compound; system; theory; remark; vertical level above valence band of β-Ga2O3 (charge +1 to +2) [eV]; E(q = +2, geometry of q = +1) − E(q = +2, relaxed geometry) [eV]; ΔQ (+2/+1) [amu^½ Å]
oxygen vacancy close to the interface between amorphous Al₂O₃ and (2̄01) β-Ga₂O₃; β-Ga₂O₃ side of interface 1, 1.1 Å deep, site bound to 3 Ga atoms; hybrid DFT (HSE06); "one site in one model; a metastable level; not converged with the cell's size; this method missed its lab check; includes rebonding"; 0.62; 2.15; 12.1